DFT results

Calculations on A-type yttrium oxide (space group No. 164) (uniaxially strained by -3% along [11-20]) with HSE yield an average lateral strain of 1.583 %.
With GGA-PBEsol, we obtain for Co3Ni4 (space group No. 139) (uniaxially strained by +0.8% along [001]) an average lateral strain of -0.276 %.
Calculations on Sn2PtS3Se3 (space group No. 156) (uniaxially strained by -1% along [1-100]) with HSE06+D3 yield an average lateral strain of 0.333 %.
Calculations on BaLuCuFeO5 (space group P4mm) (+1.5% uniaxial strain along [110]) with r²SCAN (remark: not the ground state) yield an average lateral strain of -0.520 %.
With r²SCAN, we obtain for Ti8Al4CN3 (space group No. 164) (uniaxially strained by -1% along [1-100]) an average lateral strain of 0.197 %.
With r²SCAN, we obtain for stannite-type Cu2CdSnTe4 (uniaxially strained by +3% along [110]) an average lateral strain of -0.898 %.
Calculations on Ti (space group P6/mmm) (-0.5% uniaxial strain along [0001]) with r²SCAN yield an average lateral strain of 0.087 %.
Calculations on Ga3PAsSb (space group No. 156) (uniaxially strained by -2% along [0001]) with r²SCAN yield an average lateral strain of 0.386 %.
Calculations on PdNiSn4 (space group No. 123) (uniaxially strained by +2.25% along [001]) with r²SCAN yield an average lateral strain of -0.674 %.
Calculations on Sn2GePb (space group No. 122) (uniaxially strained by +0.75% along [001]) with r²SCAN yield an average lateral strain of -0.249 %.
Calculations on chalcopyrite zinc silicon arsenide (uniaxially strained by +1.2% along [001]) with HSE yield an average lateral strain of -0.377 %.
With HSE, we obtain for RbCdCl2Br (space group No. 123) (uniaxially strained by -1% along [001]) an average lateral strain of 0.236 %.
Calculations on MgPb3Sn2Se6 (space group No. 156) (uniaxially strained by -2% along [11-20]) with r²SCAN yield an average lateral strain of 0.620 %.
With HSE, we obtain for LN-type zinc metatitanate (uniaxially strained by +1.2% along [0001]) an average lateral strain of -0.272 %.
With HSE, we obtain for ytterbium arsenate (YbAsO4) (space group No. 141) (uniaxially strained by -1.5% along [001]) an average lateral strain of 0.498 %.
Calculations on chalcopyrite silver aluminum selenide (space group No. 122) (uniaxially strained by +0.5% along [001]) with HSE yield an average lateral strain of -0.199 %.